When a Ni$_{\mathrm{i}}$ center in cubic yttria (Ia-3) is calculated with r2SCAN with HSE06 band edges (remark: a lower state may be missing), the zero phonon line (electron capture at charge +2) is 2.91 eV, the relaxation energy (electron capture at charge +2) is 1.47 eV and the emission width at 300 K (electron capture at charge +2) is 0.73 eV.
We ran HSE06 on an Au$_{\mathrm{Sb}}$ center in antimonselite (antimony triselenide) (on the 4c site with 6 Se neighbours at a mean 2.95 Å) (remark: a charge may not be stable) and found that its zero phonon line (electron capture at charge -1) is 0.74 eV.
We ran DD-RSH-CAM on an Ir$_{\mathrm{Zn}}$ center in zinc-blende ZnS (F-43m) and found that its zero phonon line (electron capture at charge +1) is 2.92 eV, its relaxation energy (electron capture at charge +1) is 0.43 eV, its mean phonon energy (electron capture at charge +1) is 40 meV, its lower bound on the Huang Rhys factor (electron capture at charge +1) is 10.8, its classical barrier to nonradiative capture (electron capture at charge +1) is 3.58 eV and its emission peak if radiative (electron capture at charge +1) is 2.49 eV.
We ran r2SCAN+rVV10 with HSE06 band edges on an Ag$_{\mathrm{Mo}}$ center in 2H-molybdenum diselenide (remark: a charge may not be stable) and found that its zero phonon line (hole capture at charge -2) is 1.10 eV, its relaxation energy (hole capture at charge -2) is 0.10 eV, its mean phonon energy (hole capture at charge -2) is 21 meV, its lower bound on the Huang Rhys factor (hole capture at charge -2) is 4.9, its classical barrier to nonradiative capture (hole capture at charge -2) is 2.40 eV and its emission width at 300 K (hole capture at charge -2) is 0.18 eV.
When interstitial Ta in Al8SbAs7 (F-43m) (an ordered alloy) is calculated with DD-RSH-CAM (remark: a lower state may be missing; this method missed its lab check on levels), the zero phonon line (hole capture at charge +1) is 0.96 eV, the relaxation energy (hole capture at charge +1) is 0.15 eV, the mean phonon energy (hole capture at charge +1) is 40 meV, the lower bound on the Huang Rhys factor (hole capture at charge +1) is 3.7, the classical barrier to nonradiative capture (hole capture at charge +1) is 1.11 eV and the emission peak if radiative (hole capture at charge +1) is 0.81 eV.
When a Li$_{\mathrm{Al}}$ center in Al$_7$InN$_8$ (Cm) (an ordered alloy, on the 2a site with 4 N neighbours at a mean 1.91 Å) is calculated with DD-RSH-CAM (remark: a lower state may be missing), the zero phonon line (electron capture at charge -1) is 2.94 eV, the relaxation energy (electron capture at charge -1) is 0.88 eV, the mean phonon energy (electron capture at charge -1) is 74 meV, the lower bound on the Huang Rhys factor (electron capture at charge -1) is 11.9, the classical barrier to nonradiative capture (electron capture at charge -1) is 1.22 eV and the emission peak if radiative (electron capture at charge -1) is 2.07 eV.